{"compound": "Mg10Zn3In3", "space_group": "P-62m, hexagonal", "method": "r2SCAN", "unscreened Drude plasma energy [eV]": 4.86, "minimum Drude plasma frequency over polarization directions [eV]": 4.79, "first (lowest) plasmon energy [eV]": 11.50, "LSPR quality factor −ε′/ε″ (λ = 633 nm)": 1.6, "absorptance averaged over the solar spectrum in the opaque limit [%]": 16, "luminous transmittance of a 10 nm thick film [%]": 17}
{"compound": "LaGaOS2", "space_group": "Pbcm, orthorhombic", "method": "r2SCAN", "density of states effective mass for electrons [m0]": 0.94, "conduction band effective density of states Nc at 300 K [cm⁻³]": 2.3e+19, "energy separation between the two lowest conduction bands [eV]": 0.37, "mh* [m0]": 1.5, "hole DOS effective mass [m0]": 3.0, "300 K effective density of valence-band states NV [cm⁻³]": 1.3e+20}
{"compound": "BaP3NO11", "space_group": "P2_1/c, monoclinic", "method": "r2SCAN", "ΔEf [eV per atom]": -2.00}
{"compound": "Cs2PtBr2Cl4", "space_group": "I4/mmm", "method": "r2SCAN+rVV10", "me* in the ab plane [m0]": 0.91, "c-axis electron effective mass [m0]": 0.47}